DFT results

RuMoWV (space group F-43m, No. 216), (110) facet, 4.3 Å film / HSE06 / work function Φ: 4.5 eV
BaCaZn (space group P4/nmm), (110) surface, 10.9 Å film / r2SCAN / surface energy: 0.5 J m⁻²
C15 Cr2Nb, As_Cr, 1 in 16 / PBEsol / substitution energy: -1.4 eV
Bi2Sb2S3Se3 (space group Pmc21, No. 26), freestanding sheet, 2 layers / HISS / electron effective mass: 0.23 m_e
Ni6SnSe2 (space group Cm), In substituting for Sn, 1 in 4 / PBEsol / N(E) within ~0.4 eV of E_F: 0.722 states/eV per atom
Al3V2 (space group P4132, No. 213), (001) facet, 11.6 Å film / r2SCAN / surface energy: 1.8 J m⁻²
Ga2AlB2As5 (space group R3m), (11-20) surface, 7.5 Å film / GAM / valence band maximum below the vacuum level: 5.0 eV
La2ScTiO6 (space group P21/c), (010) surface, 11.3 Å film / r2SCAN+D3(BJ)-ATM / magnetization M: 0.1 Bohr magnetons per atom